When body-centered tetragonal indium is calculated with GGA-PBEsol, the cell parameter a is 3.835 angstrom, the lattice parameter c is 3.507 angstrom, the density is 7.393 g/cm^3, the mean nearest-neighbor separation is 3.229 angstrom and the minimum interatomic distance is 3.229 angstrom. As measured, In (I4/mmm) has a = 3.25, c = 4.95 Å (tetragonal, 298 K) and a density of 7.31 g/cm³ (distorted ccp).